First-principles data

The reaction [C4H9S]* + TiCl4 → Cl* + [C4H9S]TiCl3 at a full inhibitor layer of butanethiol (bound by BuSH → C4H9S* + ½ H2; 5.6 per nm²), less one molecule per cell, on pristine (100) surface of TiN (1.78 nm² slab cell, gas phase at 10 Pa) was studied in transition-state theory on rev-vdW-DF2//r2SCAN+rVV10 (remark: not checked against measurements; from a constrained structure, not a true saddle; its electronic state is in doubt; the reference layer relaxed to a lower form; with estimated vibrations), where its log10 of the net rate per site in s⁻¹, ignoring competing reactions (150 °C) equals -12.3, its log10 of the net rate per site in s⁻¹, ignoring competing reactions (250 °C) equals -10.2 and its log10 of the net rate per site in s⁻¹, ignoring competing reactions (350 °C) equals -8.7. Within RPBE on rescaled r2SCAN geometries, a free-standing [010] nanowire (d = 1.65 nm) of nickel monosilicide (Pnma, #62) (60-atom Ni₃₀Si₃₀ repeat unit) (remark: partly reconstructed from the ideal cut) is found to have a density of states at the Fermi level of 0.472 states/(eV atom). Within r2SCAN+rVV10, a surface Ru atom (bonded to H, O and 9 Ru, and to C of the adsorbate; 1.0 Å below the adsorbate-free surface's top heavy atom) beside the adsorbed product of the step RuCp2 → C10H9Ru* + H* (RuCp2 dissociates at a C-H bond of a ring) on Ru(0001), with a quarter layer of O in hcp hollows (2×2) (coverage 0.99 per nm²) (remark: the product may have lower forms) is found to have a bond length Ru-H of 1.84 Å, a bond length Ru-O of 2.06 Å, a shortest bond length Ru-Ru of 2.59 Å, a longest bond length Ru-Ru of 2.85 Å and a bond length Ru-C (to the adsorbate) of 2.07 Å. Within rev-vdW-DF2, the reaction cyclo[CH(SiI2)CHCHCHCH]* → (Cp)* + SiI2* on Si-terminated NiSi2(111) (remark: a reactant or product has no intact minimum) is found to have a Si-C distance in the transition state (breaking bond) of 2.38 Å, a magnitude of the transition state's imaginary frequency (rigid slab) of 223 cm-1, a net Bader charge on the adsorbate in the transition state of -1.53 e and a zero-point correction to the forward barrier of -0.07 eV. Within r²SCAN, a periodically ordered alloy containing 1 Sn_Si per 8 Si lattice sites in elemental silicon (Fd3̄m, #227) (charge-neutral Si₇Sn cell with P4̄3m symmetry, under [111] uniaxial tensile stress, remaining stresses zero) is found to have a distance between the Si-Si neighbours that the load stretches most (at 0% tensile strain) of 2.380 Å, a distance between the Si-Si neighbours that the load stretches most (at 1% tensile strain) of 2.396 Å, a distance between the Si-Si neighbours that the load stretches most (at 2.5% tensile strain) of 2.421 Å, a distance between the Si-Si neighbours that the load stretches most (at 5% tensile strain) of 2.465 Å, a distance between the Si-Si neighbours that the load stretches most (at 7.5% tensile strain) of 2.518 Å and a distance between the Si-Si neighbours that the load stretches most (at 10% tensile strain) of 2.577 Å. CHNH₂* → CHNH* + H* on Si/Ti-terminated Ti₅Si₃(0001) was studied in rev-vdW-DF2 (remark: the program warned about an electronic state), where its N-H distance in the transition state (breaking bond) equals 1.15 Å, its magnitude of the transition state's imaginary frequency (rigid slab) equals 281 cm-1, its net Bader charge on the adsorbate in the transition state equals -1.26 e and its zero-point correction to the forward barrier equals -0.12 eV. Within transition-state theory on HSE06-D3(BJ)//r2SCAN+rVV10, the reaction O-[C3H9Si]* + MoO2Br2 → O-MoOBr2(O[C3H9Si])* at a full inhibitor layer of (dimethylamino)trimethylsilane (bound by SiMe3(NMe2) + H* → SiC3H9* + C2H7N; 2.8 per nm²) on amorphous SiO₂ surface bearing 4.1 OH groups per nm² (1.45 nm² slab cell, gas phase at 10 Pa) (remark: not checked against measurements; one patch of a glass that a learned potential made; the slab has a lower form; with estimated vibrations) is found to have a log10 of the rate constant of the reaction from the adsorbed state in s⁻¹ (400 °C) of -0.8. Benzenethiol adsorbed on bare W(110) (1.13 nm² cell) was studied in optB88-vdW//r2SCAN+rVV10 (remark: not checked against measurements), where its molecular adsorption energy (negative if bound) equals -2.94 eV. N_O in amorphous In-Ga-Zn-O (In:Ga:Zn = 5:1:3) (charge -1, as a nitride ion, with N bonded to Ga at 1.89 Å, Zn at 1.97 Å, Zn at 1.99 Å, In at 2.19 Å) was studied in r²SCAN (remark: a learned potential made the glass), where its highest harmonic wavenumber of the defect's atoms, with the host held equals 653 cm-1 and its Bader charge of that N equals -1.53 e. Within r2SCAN ΔSCF on r2SCAN+rVV10 geometries, a surface Ru atom (bonded to 6 Al and 4 Ru, and to As of the adsorbate; 0.1 Å above the adsorbate-free surface's top heavy atom) beside intact adsorbed AsH3 on bare, unpassivated (110) RuAl (adsorbed at an areal density of 1.00/nm²) (remark: its lab check passed, but had no case like this; at best metastable, as a reacted form is lower) is found to have a core-level Ru 3d5/2 binding-energy shift (relative to the substrate's own line) of 0.22 eV, an initial-state part of the Ru 3d5/2 shift (relative to the substrate's own line) of 0.25 eV and a final-state (screening) part of the Ru 3d5/2 shift (relative to the substrate's own line) of -0.03 eV. Within r2SCAN ΔSCF on r2SCAN+rVV10 geometries, a surface F atom (bonded to Al of the adsorbate; 1.8 Å above the adsorbate-free surface's top heavy atom) beside reacted AlMe2(OiPr) (split into C4H10AlFO (with F from the slab, on F) and CH3 (on Si)) on β-Si3N4(0001) with 6.0 F and 6.0 NH per nm² (adsorbed at an areal density of 0.67/nm²) (remark: its lab check passed, but had no case like this; other products may be lower) is found to have a core-level F 1s binding energy (from the vacuum level of the adsorbate-free surface, calibrated to one measured line) of 690.23 eV. Within r2SCAN+rVV10//rev-vdW-DF2, the reaction Sc(Me-amd)* → Sc* + Me-amd* on Sc/Si-terminated ScSi(010) (axes c < a < b) (Me-amd: N,N'-dimethylacetamidinate) (remark: the same calculation in rev-vdW-DF2 missed its lab check; the program warned about an electronic state) is found to have an activation barrier from the adsorbed reactant of 1.52 eV. the gas-phase reaction HfEt → Hf + Et was studied in r2SCAN-D4//PBE0-D3(BJ) (remark: not checked against measurements; spin-orbit coupling is treated only roughly), where its bond dissociation enthalpy at 298 K equals 217.9 kJ/mol. Within r2SCAN+rVV10, the etch reaction LiF(s) + Hacac(g) → Li(acac)(g) + HF(g) of crystalline LiF (Fm-3m) is found to have an overall reaction energy per atom removed of 2.31 eV. aqueous Si(NH2)(OH)2-NH2 (before any attack on the bond shown by the dash) was studied in B3LYP-D4/C-PCM, where its Si-N distance (bond to the leaving group) equals 1.702 Å. Within r2SCAN+rVV10, the reaction CoCp2 → C10H9Co* + H* (by C-H scission; CoCp2 = bis(cyclopentadienyl)cobalt) on Co(0001) (clean surface) (0.84 nm² supercell) is found to have a Bader charge of the reacting Co atom at the transition state of 0.02 e, a Bader charge of the reacting C atom at the transition state of -0.22 e and a Bader charge of the reacting H atom at the transition state of -0.04 e. the reaction SiH* → H* + Si* on Mo(110) precovered with 10.7 F per nm² (1.12 nm² cell) was studied in optB88-vdW//rev-vdW-DF2 (remark: the same calculation in rev-vdW-DF2 missed its lab check on clean surfaces' barriers; the layer has a lower arrangement that the search missed; the layer rearranges into a higher form than its reference, and a lower one may exist; the saddle is mainly another motion than the bond's breaking), where its energy of the transition state less that on the clean surface, both relative to the gas equals 0.34 eV. Within r²SCAN, substitutional Rh on the Ga site (RhGa) in indium gallium zinc oxide (P2/m, #10) (cation-ordered structure, lowest-energy configuration for each charge state) (remark: the supercell may bias an open shell's anisotropy; not checked against measurements) is found to have a slope of the formation energy with tensile biaxial strain in the (001) plane (charge 0) of -82 meV/% and a slope of the formation energy with tensile strain under uniaxial stress along [100] (charge 0) of -19 meV/%. gaseous HfCl(OMe)3 (name: chlorotrimethoxohafnium) was studied in B2GP-PLYP-D3(BJ)//ωB97X-D3(BJ) (remark: not checked against measurements), where its vertical ionization energy equals 9.94 eV and its adiabatic ionization energy equals 9.65 eV. Within r2SCAN+rVV10, BMe3 adsorbed on bare Ge(100), with buckled dimers (p(2×2)) (coverage 0.78 × 10¹⁴ cm⁻², molecular state) is found to have a net Bader charge on the adsorbate of -0.24 e and a vacuum level shift on adsorption of 0.30 eV. Within rev-vdW-DF2, subsurface oxygen occupying an interstitial position in Si-terminated CoSi₂(111) (adsorbate density 4.0 O nm⁻² (2/cell), lowest-energy subsurface position of the weakest-bound atom for depths down to 2.58 Å, remaining adsorbates on the surface) is found to have a height of O above the clean surface's top atoms of -1.66 Å, a distance from O to the nearest Si of 1.70 Å, a distance from O to the nearest Co of 1.91 Å, a distance from O to the nearest other O of the layer of 3.18 Å and a Bader charge of O of -1.54 e. Within r²SCAN, an O atom (bonded to 2 In and 2 Ga; 3.22 Å from the defect) at interstitial H (charge -1; as H on metal; nearest metals In at 1.9 Å, In at 2.0 Å, Zn at 2.8 Å, In at 2.9 Å and Ga at 3.2 Å) in amorphous In-Ga-Zn oxide (In:Ga:Zn = 1:4:1) (remark: not checked against measurements; a learned potential made the glass; usually not the lowest form at this charge; without the cell's charged background, about 0.2 eV higher per unit of positive charge; with the core hole its sign may differ) is found to have an initial-state O 1s binding-energy shift (relative to its element's mean in the defect-free film) of 0.14 eV and an initial-state O 1s binding-energy shift (relative to the same atom without the defect) of -0.21 eV. Within LAK ΔSCF on r2SCAN geometries, a Hf atom (bonded to 7 O at 2.07 to 2.48 Å and 1 Cl at 2.76 Å; bonded to the added Cl; 3.4 Å into the amorphous HfO2 from the electrode's outer plane) at Cl on O's site (2.3 Å into the amorphous HfO2 from the electrode's outer plane) in a stack of TiN(001)/a-HfO₂/TiN(001) MIM structure with 5.2 added oxygen atoms per nm² (remark: atoms' shifts narrowly missed their lab check; one small model of the interface; the stack has a lower, rebuilt form; a final state screened by an electron from the metal, up to 1 eV under the poorly screened one; the oxide's binding energies are probably too high) is found to have a difference of the Hf 4f binding energy from that of gaseous HfF4 (the solid's counted from the Fermi level, and the gas's from the vacuum level) of -8.08 eV. O_i defect in amorphous In-Ga-Zn oxide, cation ratio In:Ga:Zn = 3:1:2 (charge 0, as a peroxide ion, with O bonded to Ga at 1.89 Å, In at 2.25 Å, and O bonded to In at 2.29 Å, In at 2.31 Å) was studied in r²SCAN (remark: a learned potential made the glass), where its O-O bond length equals 1.482 Å, its highest harmonic wavenumber of the defect's atoms, with the host held equals 878 cm-1 and its mean Bader charge of that O equals -0.72 e.